Relaxed structures from a DFT study of Mn on Ge's site at the Lomer edge dislocation in Ge (Fd-3m)

They can include metastable forms and reference structures, such as a clean host or a free molecule. Learned potentials proposed many of the starting structures, and made any amorphous part.

The defect in the dipole's cell (Ge559Mn, net moment 3 μB), relaxed in r2SCAN:
560
Lattice="19.962 -20.1924 -2.0262 19.9653 20.1924 1.9898 0 0 16.0607" pbc="T T T"
Ge 20.049 -18.034 -0.018
Ge 18.167 -16.553 -0.019
Ge 22.153 -16.588 -0.021
Ge 20.493 -12.266 -0.019
Ge 24.506 -12.261 -0.023
Ge 16.589 -12.213 -0.016
Ge 12.658 -12.09 -0.013
Ge 10.644 -10.766 -0.011
Ge 14.663 -10.767 -0.015
Ge 18.561 -10.792 -0.017
Ge 22.503 -10.811 -0.021
Ge 26.573 -10.832 -0.023
Ge 8.648 -6.774 -0.009
Ge 12.642 -6.773 -0.013
Ge 16.52 -6.608 -0.016
Ge 20.398 -6.483 -0.021
Ge 24.447 -6.414 -0.013
Ge 28.584 -6.261 -0.012
Ge 32.684 -6.318 -0.042
Ge 10.644 -5.476 -0.011
Ge 6.783 -5.266 -0.008
Ge 14.508 -5.266 -0.013
Ge 18.355 -5.052 -0.018
Ge 22.338 -5.018 -0.019
Ge 34.837 -4.959 -0.032
Ge 26.417 -4.89 0.017
Ge 30.675 -4.764 0.014
Ge 9.398 -1.311 -0.011
Ge 11.889 -1.312 -0.011
Ge 5.64 -0.82 -0.004
Ge 15.643 -0.819 -0.017
Ge 1.611 -0.744 -0.002
Ge 19.67 -0.74 -0.02
Ge 23.702 -0.669 -0.022
Ge 37.5 -0.692 -0.035
Ge 27.715 -0.562 0.014
Ge 33.395 -0.569 -0.021
Ge 19.687 -19.443 1.99
Ge 22.338 -15.153 1.987
Ge 18.357 -15.133 1.988
Ge 20.395 -13.696 1.987
Ge 24.427 -13.73 1.984
Ge 16.515 -13.587 1.99
Ge 10.645 -9.428 1.996
Ge 14.663 -9.426 1.992
Ge 18.563 -9.396 1.99
Ge 22.507 -9.355 1.984
Ge 26.579 -9.323 1.982
Ge 30.613 -9.32 1.979
Ge 8.631 -8.105 1.999
Ge 12.658 -8.104 1.995
Ge 16.589 -7.979 1.992
Ge 20.491 -7.912 1.987
Ge 24.508 -7.898 1.984
Ge 28.591 -7.802 1.981
Ge 10.645 -4.174 1.997
Ge 6.873 -3.904 1.999
Ge 14.416 -3.905 1.995
Ge 18.159 -3.636 1.989
Ge 22.132 -3.583 1.985
Ge 35.012 -3.499 1.976
Ge 26.272 -3.342 1.997
Ge 30.715 -3.189 1.981
Ge 8.873 -2.599 1.997
Ge 12.416 -2.6 1.997
Ge 5.199 -2.218 2.003
Ge 16.089 -2.215 1.991
Ge 20.032 -2.146 1.989
Ge 24.04 -2.091 1.986
Ge 37.181 -2.115 1.972
Mn 28.409 -1.971 1.984
Ge 33.043 -2.021 1.974
Ge 8.275 1.975 2.001
Ge 13.01 1.974 1.994
Ge 4.108 2.115 2.005
Ge 17.175 2.116 1.99
Ge 21.192 2.164 1.985
Ge 25.135 2.225 1.979
Ge 36.06 2.215 1.973
Ge 28.828 2.597 1.971
Ge 32.368 2.581 1.976
Ge 10.641 3.246 1.998
Ge 6.304 3.501 2.001
Ge 14.979 3.499 1.994
Ge 19.091 3.606 1.99
Ge 23.072 3.649 1.986
Ge 26.825 3.901 1.979
Ge 34.371 3.891 1.975
Ge 30.604 4.166 1.977
Ge 8.622 7.839 2
Ge 12.67 7.834 1.996
Ge 16.752 7.922 1.993
Ge 20.76 7.923 1.987
Ge 24.664 7.98 1.982
Ge 28.595 8.103 1.979
Ge 10.648 9.347 2
Ge 14.686 9.347 1.995
Ge 18.753 9.373 1.991
Ge 22.692 9.399 1.985
Ge 26.59 9.425 1.982
Ge 24.739 13.582 1.983
Ge 16.842 13.739 1.99
Ge 20.867 13.701 1.988
Ge 22.904 15.135 1.987
Ge 18.929 15.16 1.991
Ge 30.677 -4.769 3.943
Ge 20.05 -18.034 3.997
Ge 18.169 -16.551 3.995
Ge 22.154 -16.588 3.994
Ge 20.494 -12.267 3.994
Ge 24.506 -12.261 3.991
Ge 16.588 -12.214 3.998
Ge 12.657 -12.09 4
Ge 10.645 -10.766 4.003
Ge 14.663 -10.768 3.999
Ge 18.561 -10.792 3.997
Ge 22.503 -10.811 3.991
Ge 26.572 -10.833 3.988
Ge 8.648 -6.774 4.006
Ge 12.642 -6.773 4.003
Ge 16.519 -6.61 4
Ge 20.396 -6.484 3.994
Ge 24.44 -6.422 3.985
Ge 28.583 -6.262 3.974
Ge 32.685 -6.322 3.999
Ge 10.645 -5.476 4.004
Ge 6.784 -5.266 4.007
Ge 14.508 -5.266 4.002
Ge 18.354 -5.053 3.997
Ge 22.336 -5.02 3.991
Ge 34.837 -4.96 3.982
Ge 26.409 -4.903 3.955
Ge 9.397 -1.311 4.005
Ge 11.889 -1.312 4.004
Ge 5.639 -0.82 4.011
Ge 15.643 -0.819 3.999
Ge 1.61 -0.744 4.014
Ge 19.67 -0.74 3.997
Ge 23.697 -0.674 3.992
Ge 37.5 -0.692 3.979
Ge 27.7 -0.571 3.953
Ge 33.397 -0.571 3.969
Ge 7.866 0.558 4.009
Ge 13.418 0.558 4.002
Ge 3.764 0.696 4.013
Ge 17.517 0.699 3.998
Ge 21.55 0.758 3.996
Ge 35.615 0.816 3.979
Ge 25.568 0.851 4.011
Ge 29.32 1.264 3.962
Ge 31.83 1.276 3.972
Ge 10.644 4.782 4.006
Ge 6.438 4.965 4.009
Ge 14.85 4.962 4.002
Ge 18.913 5.039 3.997
Ge 22.888 5.065 3.993
Ge 26.742 5.266 3.984
Ge 34.469 5.259 3.98
Ge 30.607 5.473 3.98
Ge 8.594 6.318 4.007
Ge 12.694 6.315 4.004
Ge 16.824 6.456 4.001
Ge 20.853 6.498 3.996
Ge 24.732 6.61 3.99
Ge 28.61 6.771 3.986
Ge 32.606 6.769 3.983
Ge 14.69 10.849 4.003
Ge 18.756 10.825 3.999
Ge 22.694 10.794 3.992
Ge 26.592 10.766 3.989
Ge 24.667 12.212 3.991
Ge 16.758 12.276 4.001
Ge 20.767 12.275 3.996
Ge 12.686 12.369 4.004
Ge 19.128 16.594 3.999
Ge 23.096 16.553 3.996
Ge 21.222 18.039 3.996
Ge 19.685 -19.442 6.005
Ge 22.338 -15.153 6.002
Ge 18.357 -15.133 6.003
Ge 20.395 -13.696 6.002
Ge 24.427 -13.73 5.998
Ge 16.516 -13.586 6.004
Ge 10.645 -9.429 6.011
Ge 14.661 -9.429 6.008
Ge 18.562 -9.398 6.005
Ge 22.506 -9.356 5.997
Ge 26.58 -9.324 5.993
Ge 30.611 -9.321 5.992
Ge 8.632 -8.105 6.014
Ge 12.658 -8.105 6.01
Ge 16.589 -7.982 6.008
Ge 20.49 -7.913 6.002
Ge 24.509 -7.9 5.993
Ge 28.59 -7.798 5.98
Ge 10.644 -4.173 6.012
Ge 6.87 -3.904 6.015
Ge 14.418 -3.904 6.01
Ge 18.167 -3.636 6.004
Ge 22.152 -3.589 6
Ge 26.272 -3.483 5.993
Ge 34.955 -3.494 5.988
Ge 30.611 -3.241 5.966
Ge 8.871 -2.599 6.013
Ge 12.416 -2.6 6.012
Ge 5.193 -2.218 6.019
Ge 16.093 -2.216 6.007
Ge 20.044 -2.149 6.003
Ge 24.068 -2.1 5.994
Ge 37.151 -2.109 5.987
Ge 32.978 -1.973 5.985
Ge 28.226 -1.938 5.977
Ge 8.275 1.975 6.017
Ge 13.01 1.974 6.01
Ge 4.108 2.115 6.021
Ge 17.176 2.116 6.006
Ge 21.192 2.164 6.003
Ge 25.126 2.241 6.011
Ge 36.062 2.217 5.985
Ge 28.828 2.584 5.981
Ge 32.372 2.579 5.974
Ge 10.642 3.246 6.013
Ge 6.304 3.501 6.016
Ge 14.98 3.5 6.01
Ge 19.091 3.606 6.007
Ge 23.064 3.658 6.009
Ge 26.831 3.899 5.99
Ge 34.374 3.893 5.984
Ge 30.603 4.16 5.979
Ge 8.623 7.839 6.014
Ge 12.67 7.834 6.012
Ge 16.752 7.922 6.009
Ge 20.761 7.924 6.003
Ge 24.663 7.982 5.996
Ge 28.595 8.104 5.992
Ge 10.648 9.347 6.012
Ge 14.686 9.347 6.011
Ge 18.753 9.374 6.008
Ge 22.691 9.401 6.001
Ge 26.591 9.426 5.997
Ge 24.739 13.583 5.999
Ge 16.842 13.739 6.012
Ge 20.867 13.701 6.006
Ge 22.904 15.136 6.002
Ge 18.93 15.16 6.006
Ge 20.05 -18.033 8.013
Ge 22.154 -16.587 8.009
Ge 18.17 -16.549 8.012
Ge 20.493 -12.267 8.009
Ge 24.505 -12.261 8.005
Ge 16.587 -12.216 8.014
Ge 12.654 -12.096 8.016
Ge 10.645 -10.767 8.018
Ge 14.661 -10.772 8.015
Ge 18.56 -10.793 8.013
Ge 22.503 -10.812 8.006
Ge 26.573 -10.832 8.002
Ge 8.647 -6.773 8.021
Ge 12.641 -6.773 8.017
Ge 16.518 -6.609 8.015
Ge 20.395 -6.486 8.009
Ge 24.43 -6.441 8.006
Ge 28.561 -6.295 8
Ge 32.661 -6.304 7.997
Ge 10.643 -5.475 8.019
Ge 6.781 -5.266 8.022
Ge 14.507 -5.266 8.017
Ge 18.354 -5.055 8.012
Ge 22.335 -5.026 8.007
Ge 34.819 -4.954 7.997
Ge 26.4 -4.944 8.002
Ge 30.61 -4.762 7.989
Ge 9.397 -1.31 8.02
Ge 11.89 -1.311 8.02
Ge 5.638 -0.82 8.027
Ge 15.647 -0.819 8.014
Ge 1.607 -0.744 8.029
Ge 19.679 -0.742 8.011
Ge 23.718 -0.689 8.005
Ge 37.495 -0.691 7.995
Ge 33.39 -0.557 7.993
Ge 27.82 -0.55 8.006
Ge 7.865 0.558 8.024
Ge 13.42 0.558 8.017
Ge 3.762 0.697 8.028
Ge 17.523 0.698 8.013
Ge 21.564 0.754 8.009
Ge 25.593 0.83 8.005
Ge 35.616 0.823 7.995
Ge 29.36 1.309 7.996
Ge 31.854 1.309 7.996
Ge 10.643 4.782 8.021
Ge 6.438 4.965 8.024
Ge 14.851 4.962 8.018
Ge 18.913 5.039 8.014
Ge 22.886 5.07 8.013
Ge 26.745 5.266 7.998
Ge 34.47 5.259 7.992
Ge 30.606 5.466 7.992
Ge 8.593 6.318 8.021
Ge 12.694 6.315 8.02
Ge 16.824 6.457 8.018
Ge 20.851 6.501 8.014
Ge 24.733 6.61 8.003
Ge 28.613 6.77 7.998
Ge 32.605 6.766 7.994
Ge 14.693 10.843 8.024
Ge 18.757 10.825 8.016
Ge 22.695 10.795 8.008
Ge 26.593 10.766 8.005
Ge 24.667 12.212 8.007
Ge 16.759 12.273 8.018
Ge 20.767 12.274 8.012
Ge 12.688 12.359 8.023
Ge 19.105 16.595 8.014
Ge 23.086 16.554 8.011
Ge 21.208 18.04 8.011
Ge 19.685 -19.442 10.02
Ge 22.338 -15.152 10.018
Ge 18.357 -15.132 10.021
Ge 20.396 -13.694 10.019
Ge 24.428 -13.728 10.015
Ge 16.516 -13.585 10.024
Ge 10.644 -9.429 10.026
Ge 14.661 -9.428 10.022
Ge 18.562 -9.398 10.02
Ge 22.503 -9.361 10.016
Ge 26.574 -9.332 10.013
Ge 30.608 -9.325 10.01
Ge 8.631 -8.105 10.028
Ge 12.658 -8.105 10.024
Ge 16.588 -7.982 10.021
Ge 20.489 -7.914 10.018
Ge 24.503 -7.909 10.015
Ge 28.584 -7.812 10.011
Ge 10.644 -4.173 10.027
Ge 6.87 -3.904 10.03
Ge 14.419 -3.905 10.025
Ge 18.169 -3.637 10.018
Ge 22.154 -3.593 10.015
Ge 26.271 -3.486 10.012
Ge 34.951 -3.493 10.006
Ge 30.613 -3.238 10.008
Ge 8.871 -2.598 10.028
Ge 12.417 -2.6 10.027
Ge 5.192 -2.218 10.034
Ge 16.095 -2.217 10.022
Ge 20.047 -2.15 10.019
Ge 24.07 -2.102 10.016
Ge 37.148 -2.108 10.002
Ge 28.242 -1.963 10.011
Ge 32.979 -1.967 10.005
Ge 8.275 1.975 10.032
Ge 13.011 1.974 10.025
Ge 4.108 2.116 10.036
Ge 17.179 2.115 10.02
Ge 21.199 2.159 10.016
Ge 25.147 2.226 10.012
Ge 36.063 2.22 10.003
Ge 28.835 2.605 10.002
Ge 32.381 2.596 10.006
Ge 10.642 3.245 10.028
Ge 6.304 3.501 10.032
Ge 14.981 3.499 10.025
Ge 19.096 3.604 10.021
Ge 23.076 3.648 10.016
Ge 26.832 3.906 10.008
Ge 34.382 3.904 10.005
Ge 30.61 4.175 10.006
Ge 8.621 7.838 10.029
Ge 12.669 7.834 10.027
Ge 16.753 7.921 10.027
Ge 20.758 7.928 10.019
Ge 24.666 7.981 10.012
Ge 28.598 8.101 10.008
Ge 10.645 9.347 10.026
Ge 14.687 9.344 10.029
Ge 18.751 9.375 10.023
Ge 22.693 9.4 10.015
Ge 26.593 9.424 10.012
Ge 24.736 13.584 10.014
Ge 16.83 13.742 10.024
Ge 20.861 13.702 10.02
Ge 22.899 15.136 10.018
Ge 18.92 15.161 10.021
Ge 20.05 -18.034 12.028
Ge 18.168 -16.551 12.027
Ge 22.154 -16.587 12.024
Ge 20.494 -12.266 12.028
Ge 24.506 -12.261 12.024
Ge 16.589 -12.213 12.031
Ge 12.658 -12.09 12.034
Ge 10.644 -10.766 12.034
Ge 14.663 -10.767 12.031
Ge 18.561 -10.792 12.029
Ge 22.503 -10.81 12.027
Ge 26.573 -10.832 12.025
Ge 8.647 -6.774 12.036
Ge 12.641 -6.773 12.032
Ge 16.519 -6.61 12.029
Ge 20.396 -6.485 12.025
Ge 24.431 -6.44 12.023
Ge 28.561 -6.294 12.022
Ge 32.661 -6.303 12.018
Ge 10.643 -5.476 12.034
Ge 6.781 -5.266 12.037
Ge 14.508 -5.267 12.032
Ge 18.354 -5.055 12.027
Ge 22.336 -5.025 12.026
Ge 34.819 -4.953 12.015
Ge 26.401 -4.942 12.026
Ge 30.611 -4.761 12.027
Ge 9.397 -1.31 12.035
Ge 11.89 -1.311 12.035
Ge 5.638 -0.82 12.042
Ge 15.647 -0.819 12.029
Ge 1.607 -0.744 12.044
Ge 19.68 -0.742 12.026
Ge 23.72 -0.687 12.025
Ge 37.495 -0.69 12.01
Ge 33.389 -0.556 12.016
Ge 27.823 -0.548 12.014
Ge 7.865 0.558 12.039
Ge 13.42 0.558 12.032
Ge 3.762 0.697 12.043
Ge 17.523 0.698 12.028
Ge 21.564 0.754 12.025
Ge 25.595 0.833 12.02
Ge 35.616 0.823 12.011
Ge 29.36 1.315 12.011
Ge 31.853 1.31 12.016
Ge 10.643 4.782 12.036
Ge 6.437 4.965 12.04
Ge 14.85 4.962 12.032
Ge 18.914 5.037 12.027
Ge 22.886 5.07 12.017
Ge 26.745 5.268 12.017
Ge 34.471 5.259 12.017
Ge 30.608 5.469 12.02
Ge 8.593 6.318 12.038
Ge 12.693 6.315 12.035
Ge 16.826 6.453 12.031
Ge 20.851 6.5 12.023
Ge 24.733 6.61 12.02
Ge 28.614 6.77 12.018
Ge 32.607 6.769 12.017
Ge 18.753 10.826 12.03
Ge 22.693 10.795 12.022
Ge 26.592 10.765 12.019
Ge 14.684 10.852 12.033
Ge 24.666 12.211 12.021
Ge 16.753 12.277 12.032
Ge 20.764 12.275 12.026
Ge 12.672 12.375 12.034
Ge 19.102 16.595 12.029
Ge 23.085 16.553 12.026
Ge 21.207 18.04 12.026
Ge 19.687 -19.443 14.035
Ge 22.338 -15.153 14.033
Ge 18.356 -15.133 14.036
Ge 20.395 -13.696 14.034
Ge 24.427 -13.73 14.03
Ge 16.515 -13.586 14.039
Ge 10.645 -9.429 14.042
Ge 14.663 -9.426 14.038
Ge 18.564 -9.396 14.037
Ge 22.509 -9.353 14.035
Ge 26.58 -9.322 14.033
Ge 30.611 -9.32 14.028
Ge 8.631 -8.105 14.043
Ge 12.658 -8.104 14.04
Ge 16.59 -7.98 14.037
Ge 20.491 -7.912 14.034
Ge 24.511 -7.895 14.039
Ge 28.59 -7.796 14.042
Ge 10.644 -4.174 14.042
Ge 6.87 -3.905 14.044
Ge 14.419 -3.905 14.04
Ge 18.168 -3.636 14.033
Ge 22.155 -3.587 14.031
Ge 26.278 -3.475 14.031
Ge 34.955 -3.492 14.024
Ge 30.61 -3.238 14.048
Ge 8.871 -2.599 14.042
Ge 12.417 -2.601 14.042
Ge 5.193 -2.218 14.049
Ge 16.094 -2.216 14.037
Ge 20.045 -2.149 14.035
Ge 24.071 -2.097 14.038
Ge 37.151 -2.109 14.017
Ge 32.978 -1.971 14.024
Ge 28.232 -1.928 14.046
Ge 8.275 1.975 14.047
Ge 13.01 1.974 14.039
Ge 17.176 2.116 14.034
Ge 21.193 2.165 14.03
Ge 25.128 2.243 14.013
Ge 36.061 2.217 14.021
Ge 28.832 2.596 14.021
Ge 32.375 2.582 14.037
Ge 10.641 3.245 14.043
Ge 6.304 3.501 14.047
Ge 14.979 3.499 14.039
Ge 19.091 3.605 14.035
Ge 23.066 3.657 14.024
Ge 26.832 3.903 14.025
Ge 34.375 3.895 14.025
Ge 30.609 4.167 14.032
Ge 8.621 7.838 14.046
Ge 12.669 7.835 14.042
Ge 16.753 7.92 14.036
Ge 20.761 7.923 14.032
Ge 24.664 7.981 14.027
Ge 28.596 8.102 14.026
Ge 10.645 9.348 14.046
Ge 14.687 9.344 14.038
Ge 18.753 9.372 14.036
Ge 22.691 9.4 14.029
Ge 26.591 9.424 14.026
Ge 24.737 13.582 14.028
Ge 16.83 13.743 14.039
Ge 20.861 13.702 14.035
Ge 22.9 15.135 14.033
Ge 18.921 15.161 14.036
Ge 4.108 2.116 14.051
Ge 13.417 0.558 16.047
Ge 17.517 0.699 16.042
Ge 21.552 0.758 16.037
Ge 35.614 0.816 16.026
Ge 25.578 0.853 16.011
Ge 29.32 1.278 16.032
Ge 31.829 1.281 16.038
Ge 14.85 4.962 16.047
Ge 18.912 5.039 16.042
Ge 22.888 5.064 16.037
Ge 26.742 5.265 16.033
Ge 34.469 5.259 16.032
Ge 30.608 5.474 16.034
Ge 12.694 6.315 16.05
Ge 16.824 6.456 16.046
Ge 20.853 6.497 16.041
Ge 24.732 6.609 16.034
Ge 28.61 6.77 16.033
Ge 32.607 6.771 16.03
Ge 14.693 10.844 16.043
Ge 18.757 10.823 16.043
Ge 22.695 10.793 16.037
Ge 26.592 10.765 16.035
Ge 24.666 12.211 16.036
Ge 16.759 12.273 16.045
Ge 20.767 12.273 16.041
Ge 12.687 12.362 16.047
Ge 19.106 16.595 16.045
Ge 23.087 16.553 16.041
Ge 21.209 18.039 16.041
Ge 7.866 0.558 16.054
Ge 3.764 0.697 16.058
Ge 10.643 4.782 16.051
Ge 6.437 4.965 16.055
Ge 8.593 6.318 16.053
